DFT results

Within DFT-r2SCAN, Ta5Mn3 [P4/mmm] is found to have an E_f of -0.09 eV/atom.
triclinic BaAgHgF6 [P1] was studied in DFT-r2SCAN, where its E_f equals -2.31 eV/atom.
rhombohedral KOsBr6 [R-3m] was studied in r2SCAN+rVV10, where its E_f equals -0.66 eV/atom.
Within DFT-r2SCAN, triclinic SrAl2(SeO3)4 [P-1] is found to have an E_f of -1.81 eV/atom.
monoclinic BaCu8Mg2V6O26 [Pm] was studied in r2SCAN+U, where its E_f equals -1.93 eV/atom.
triclinic C10H8Cl2N2S2Si [P-1] was studied in r2SCAN+rVV10, where its E_f equals -0.18 eV/atom.
FrAs4O6Cl [P6/mmm] was studied in r2SCAN+rVV10, where its E_f equals -1.48 eV/atom.
cubic PtAuBi [F-43m] was studied in DFT-r2SCAN, where its E_f equals -0.09 eV/atom.
monoclinic LiBa2B5O10 [P21/m] was studied in DFT-r2SCAN, where its E_f equals -2.85 eV/atom.
Within DFT-r2SCAN, orthorhombic IrPdZn6 [Pmm2] is found to have an E_f of -0.31 eV/atom.
tetragonal Sr2Au5Zn2 [P4/mmm] was studied in DFT-r2SCAN, where its E_f equals -0.53 eV/atom.
Within r2SCAN+rVV10, monoclinic Tl3Ca2PaS6 [C2/m] is found to have an E_f of -1.57 eV/atom.
orthorhombic Sc2Fe5SiB2 [Pbam] was studied in DFT-r2SCAN, where its E_f equals -0.27 eV/atom.
La3Pd7Au2 [R-3m] was studied in DFT-r2SCAN, where its E_f equals -0.77 eV/atom.
Within r2SCAN+rVV10, KLi2ReBr8 [P-1] is found to have an E_f of -1.05 eV/atom.
AsP [P21/m] was studied in r2SCAN+rVV10, where its E_f equals 0.06 eV/atom.